When Fe14O15 [P-1] is calculated with r²SCAN+U, the mean Bader atomic volume of iron is 9.0 Å^3 and the mean Bader atomic volume of oxygen is 11.7 Å^3. When Li5Rh6U [Cmmm] is calculated with r2SCAN meta-GGA, the mean Bader atomic volume of lithium is 2.9 Å^3, the mean Bader atomic volume of uranium is 16.9 Å^3 and the mean Bader atomic volume of rhodium is 21.4 Å^3. We ran r²SCAN+rVV10 on SrCl2·2H2O [C2/c] and found that its mean Bader atomic volume of strontium is 17.6 Å^3, its mean Bader atomic volume of oxygen is 16.3 Å^3, its mean Bader atomic volume of hydrogen is 1.9 Å^3 and its mean Bader atomic volume of chlorine is 29.7 Å^3. When GaNi12Ti3 [P-6m2] is calculated with r2SCAN meta-GGA, the mean Bader atomic volume of titanium is 8.8 Å^3, the mean Bader atomic volume of nickel is 11.9 Å^3 and the mean Bader atomic volume of gallium is 11.0 Å^3. We ran r2SCAN meta-GGA on O12TiTl2W3 [C2] and found that its mean Bader atomic volume of thallium is 33.5 Å^3, its mean Bader atomic volume of titanium is 6.8 Å^3, its mean Bader atomic volume of tungsten is 8.9 Å^3 and its mean Bader atomic volume of oxygen is 14.3 Å^3. We ran r2SCAN meta-GGA on AuBaMg2 [Cmcm] and found that its mean Bader atomic volume of barium is 31.8 Å^3, its mean Bader atomic volume of magnesium is 16.3 Å^3 and its mean Bader atomic volume of gold is 49.5 Å^3. We ran r2SCAN meta-GGA on NaZnF3 [Pnma] and found that its mean Bader atomic volume of sodium is 8.1 Å^3, its mean Bader atomic volume of zinc is 8.4 Å^3 and its mean Bader atomic volume of fluorine is 13.8 Å^3. We ran r²SCAN+rVV10 on AcCs2PuS4 [P2/m] and found that its mean Bader atomic volume of cesium is 37.9 Å^3, its mean Bader atomic volume of actinium is 25.0 Å^3, its mean Bader atomic volume of plutonium is 21.6 Å^3 and its mean Bader atomic volume of sulfur is 34.3 Å^3. When LaScY4 [C2/m] is calculated with r2SCAN meta-GGA, the mean Bader atomic volume of lanthanum is 38.9 Å^3, the mean Bader atomic volume of yttrium is 30.9 Å^3 and the mean Bader atomic volume of scandium is 32.7 Å^3. When AgFrNpSe3 [Cmcm] is calculated with r²SCAN+rVV10, the mean Bader atomic volume of francium is 41.1 Å^3, the mean Bader atomic volume of silver is 20.7 Å^3, the mean Bader atomic volume of neptunium is 20.3 Å^3 and the mean Bader atomic volume of selenium is 33.8 Å^3. When Ca3Pd4Si4 [I-43m] is calculated with r2SCAN meta-GGA, the mean Bader atomic volume of calcium is 14.4 Å^3, the mean Bader atomic volume of palladium is 23.1 Å^3 and the mean Bader atomic volume of silicon is 19.6 Å^3. When Au2Cl3Cs6H [C2/m] is calculated with r²SCAN+rVV10, the mean Bader atomic volume of cesium is 40.6 Å^3, the mean Bader atomic volume of gold is 49.1 Å^3, the mean Bader atomic volume of hydrogen is 25.0 Å^3 and the mean Bader atomic volume of chlorine is 39.6 Å^3. When Ca2CrO6Ti [P21/c] is calculated with r²SCAN+U, the mean Bader atomic volume of calcium is 11.1 Å^3, the mean Bader atomic volume of chromium is 6.7 Å^3, the mean Bader atomic volume of titanium is 6.7 Å^3 and the mean Bader atomic volume of oxygen is 12.1 Å^3. When K4NpO5 [P-1] is calculated with r²SCAN+U, the mean Bader atomic volume of potassium is 19.8 Å^3, the mean Bader atomic volume of neptunium is 14.5 Å^3 and the mean Bader atomic volume of oxygen is 16.7 Å^3. We ran r2SCAN meta-GGA on AuHfNZr [Cmcm] and found that its mean Bader atomic volume of hafnium is 13.6 Å^3, its mean Bader atomic volume of zirconium is 13.8 Å^3, its mean Bader atomic volume of gold is 23.5 Å^3 and its mean Bader atomic volume of nitrogen is 12.1 Å^3. When Ni2Pd6Ti [C2/m] is calculated with r2SCAN meta-GGA, the mean Bader atomic volume of titanium is 9.2 Å^3, the mean Bader atomic volume of nickel is 11.7 Å^3 and the mean Bader atomic volume of palladium is 15.6 Å^3. When Cl8K2Mg3 [C2/m] is calculated with r²SCAN+rVV10, the mean Bader atomic volume of potassium is 20.9 Å^3, the mean Bader atomic volume of magnesium is 5.5 Å^3 and the mean Bader atomic volume of chlorine is 32.7 Å^3. We ran r²SCAN+rVV10 on AuI4Sb [C2/c] and found that its mean Bader atomic volume of gold is 33.4 Å^3, its mean Bader atomic volume of antimony is 23.2 Å^3 and its mean Bader atomic volume of iodine is 46.2 Å^3. When FeO8P2Tl [C2/m] is calculated with r²SCAN+U, the mean Bader atomic volume of thallium is 15.4 Å^3, the mean Bader atomic volume of iron is 7.5 Å^3, the mean Bader atomic volume of phosphorus is 2.8 Å^3 and the mean Bader atomic volume of oxygen is 14.4 Å^3. When F6PbRb2Zn [Fm-3m] is calculated with r2SCAN meta-GGA, the mean Bader atomic volume of rubidium is 25.9 Å^3, the mean Bader atomic volume of lead is 20.3 Å^3, the mean Bader atomic volume of zinc is 8.4 Å^3 and the mean Bader atomic volume of fluorine is 15.6 Å^3. When Ni5SiTi [P4/mmm] is calculated with r2SCAN meta-GGA, the mean Bader atomic volume of titanium is 8.9 Å^3, the mean Bader atomic volume of nickel is 12.5 Å^3 and the mean Bader atomic volume of silicon is 10.6 Å^3. We ran r2SCAN meta-GGA on NiZn5 [Amm2] and found that its mean Bader atomic volume of nickel is 12.8 Å^3 and its mean Bader atomic volume of zinc is 13.2 Å^3. When Al2Cu3La [Cmmm] is calculated with r2SCAN meta-GGA, the mean Bader atomic volume of lanthanum is 21.4 Å^3, the mean Bader atomic volume of copper is 17.3 Å^3 and the mean Bader atomic volume of aluminum is 13.8 Å^3. We ran r2SCAN meta-GGA on Au4Ho [I4/m] and found that its mean Bader atomic volume of holmium is 14.0 Å^3 and its mean Bader atomic volume of gold is 20.1 Å^3. We ran r²SCAN+rVV10 on Bi2Pb2Te5 [P-3m1] and found that its mean Bader atomic volume of lead is 30.5 Å^3, its mean Bader atomic volume of bismuth is 27.7 Å^3 and its mean Bader atomic volume of tellurium is 40.1 Å^3. When BaIn4La [F-43m] is calculated with r2SCAN meta-GGA, the mean Bader atomic volume of barium is 27.9 Å^3, the mean Bader atomic volume of lanthanum is 27.7 Å^3 and the mean Bader atomic volume of indium is 29.5 Å^3. We ran r2SCAN meta-GGA on Fe2Sc8Zn [Imm2] and found that its mean Bader atomic volume of scandium is 14.5 Å^3, its mean Bader atomic volume of iron is 37.6 Å^3 and its mean Bader atomic volume of zinc is 35.0 Å^3. When Ca2Mg3In [R-3m] is calculated with r2SCAN meta-GGA, the mean Bader atomic volume of calcium is 17.5 Å^3, the mean Bader atomic volume of magnesium is 21.4 Å^3 and the mean Bader atomic volume of indium is 54.3 Å^3. When PdTeI2 [P-1] is calculated with r²SCAN+rVV10, the mean Bader atomic volume of palladium is 18.8 Å^3, the mean Bader atomic volume of tellurium is 26.9 Å^3 and the mean Bader atomic volume of iodine is 39.7 Å^3. We ran r²SCAN+rVV10 on InSb3 [Cmcm] and found that its mean Bader atomic volume of indium is 24.1 Å^3 and its mean Bader atomic volume of antimony is 31.0 Å^3. When CaAlSiN3 [P21] is calculated with r2SCAN meta-GGA, the mean Bader atomic volume of calcium is 12.2 Å^3, the mean Bader atomic volume of aluminum is 3.8 Å^3, the mean Bader atomic volume of silicon is 3.2 Å^3 and the mean Bader atomic volume of nitrogen is 17.0 Å^3. When Hf4Rh3Ti [Pmmm] is calculated with r2SCAN meta-GGA, the mean Bader atomic volume of hafnium is 15.2 Å^3, the mean Bader atomic volume of titanium is 13.6 Å^3 and the mean Bader atomic volume of rhodium is 22.4 Å^3.